Calculated properties

At the ωB97M-V/SMD//B3LYP-D4 level, the first transition state in the aqueous cleavage of the Ge-Ge bond of Ge(OH)3-GeH3 (a cluster model of germanium) by acid hydrolysis with H3O⁺ (3 further explicit waters, etchant at 1 mol/L, associative path; at this point: Ge-O forms and H transfer) shows a Wiberg bond index of the Ge–Ge bond to the leaving group of 0.91, a partial charge on the central Ge from IAO population analysis of 1.32 e, an IAO partial charge of the leaving germanium atom of 0.33 e and a Wiberg index for the partially formed Ge-O bond of 0.13.
According to ωB97M-V/SMD//B3LYP-D4, the transition state in the aqueous oxidation of the Ge-Ge bond of Ge(GeH3)2(OH)-GeH3 (a cluster model of germanium) by H2O2 (3 further explicit waters, etchant at 1 mol/L, one-step oxidation; at this point: 2 Ge-O bonds form, Ge-Ge breaks and O-O breaks) has a Wiberg bond index of the Ge–Ge bond to the leaving group of 0.75, a partial charge on the central Ge from IAO population analysis of 0.56 e, an IAO partial charge of the leaving germanium atom of 0.27 e and a Wiberg index for the partially formed Ge-O bond of 0.38.